calcite-type BInO3 by r²SCAN with the gap of HSE06, with independent particles => thin-film extinction coefficient (k) at λ = 633 nm 0.00, film refractive index at 633 nm 1.81
Ag3SnP7 in P21/m by HSE06 => calculated band gap 1.1 eV